First-principles data

## TiV2W (Fm-3m)
r2SCAN results
volumetric mass density: 9.23 g/cm3
ΔE vs. competing phases: 24 meV/atom
cohesive energy (E_coh): 5.52 eV per atom
density of states at the Fermi energy: 0.93 per eV per atom

## Au5Si3 (Cmmm)
r2SCAN results
net magnetization: 0.00 μ_B/atom

## Bi2ZnO4 (P42/mbc)
r²SCANh results
calculated energy gap: 3.48 eV

## InSbS3 (Pnma), carriers: electrons
HSE06 results
HSE06 minimum same-k energy spacing from the lowest conduction band to the next near the conduction band minimum (up to 5 eV): 0.19 eV

## TiTa3Te3I5 (R3m)
r²SCAN+rVV10 results
calculated energy gap: 0.65 eV

## hexagonal antiperovskite Ba3SbN
r²SCAN+rVV10 results
ΔHf: -1.13 eV per atom

## MnNi2Al3 (Cmmm)
r²SCAN+DMFT at 600 K with a fixed double counting results
remark: with mostly assumed scattering
κel (DMFT, PM phase, T = 600 K): 21.6 W m⁻¹ K⁻¹

## InWO4 (C2/m)
r²SCAN+U results
volumetric mass density: 8.39 g/cm3
ΔE vs. competing phases: 60 meV/atom

## Be6Ge2SiO12 (P-1)
r2SCAN results
volumetric mass density: 3.58 g/cm3
ΔE vs. competing phases: 4 meV/atom
cohesive energy (E_coh): 5.93 eV per atom

## Na3B4C4 (P-6m2)
r2SCAN results
volumetric mass density: 2.38 g/cm3
ΔE vs. competing phases: 83 meV/atom
cohesive energy (E_coh): 5.38 eV per atom
density of states at the Fermi energy: 0.21 per eV per atom

## Ti2GaO (P63/mmc)
r²SCAN, for the best-conducting or the mean polarisation results
remark: above a zero of ε1 at 0.46 eV that is too damped to count
lowest plasmon energy (best-conducting or mean polarization): 15.24 eV

## Sc2TiB4N (R-3m)
PBEsol results
average volume per atom: 9.6 A^3/atom

## bixbyite-type Ti2O3
r²SCAN+U results
maximum local magnetic moment: 0.73 μB
magnetisation μ0M: 0.42 T
min(E_non-FM) − EFM: 4 meV per magnetic atom

## AcAs (Fm-3m), temperature: 300
Boltzmann equation in r²SCAN results
direction-averaged lattice contribution to the thermal conductivity at room temperature from Boltzmann transport theory at the r2SCAN level: 10.05 W m⁻¹ K⁻¹
worst-direction phonon thermal conductivity kph at room temperature (Boltzmann transport, r2SCAN): 10.05 W m⁻¹ K⁻¹
max/min LTC anisotropy at room temperature (DFT-r2SCAN + BTE): 1.00
mean phonon Γ/ω at room temperature (r2SCAN BTE): 0.80 %
proportion of κL due to wave-like phonon tunnelling at room temperature (Boltzmann equation, r2SCAN): 0.00 %

## Al2Ge4O11 (P-1)
r²SCAN+D4 results
ΔHf: -2.22 eV per atom

## CaYZn4 (Immm)
r2SCAN results
bulk modulus: 61 GPa

## LiBiO2 (P21/c)
r²SCAN+rVV10 results
net magnetization: 0.00 μ_B/atom

## C15 ZrV2, spin-unpolarized
r2SCAN results
ΔHf: 0.09 eV per atom

## (OF2)(SF6) (P-1)
the Bethe-Salpeter equation for an X-ray absorption spectrum (on r²SCAN's bands) results
O K-edge XANES first-peak cross section (BSE): 10.33 Mb

## Bi2O3 (Pa-3)
r2SCAN results
net magnetization: 0.00 μ_B/atom

## Mg11N (P-3m1)
r2SCAN results
average volume per atom: 20.8 A^3/atom

## YB2C3 (Cmmm)
r2SCAN results
net magnetization: 0.00 μ_B/atom

## CsTi6Ge6Te6 (Fmmm)
r2SCAN results
shear modulus of elasticity: 21 GPa
Young's modulus of elasticity: 52 GPa

## HfZrCu (C2/m), (310) surface
r2SCAN results
specific surface energy: 1.83 J m-2